Calculated properties

| compound | symmetry | case | method | remark | result |
|---|---|---|---|---|---|
| D03 Mg3Y | Fm-3m | - | rSCAN | - | formation enthalpy -0.10 eV atom⁻¹ |
| K2PbHfTe4 | P2/m | at 2 GPa | r²SCAN | without LO-TO splitting | highest phonon wavenumber at q = 0 (without LO–TO splitting) 172 1/cm |